Simulation summary

We ran r2SCAN meta-GGA on MgInAlO4 (P4122) and found that its B/G ratio is 2.41, its longitudinal wave velocity is 7.48 km/s, its shear wave velocity is 3.87 km/s, its average speed of sound is 4.33 km/s, its TD is 583 K and its κ_min is 1.7 W m-1 K-1.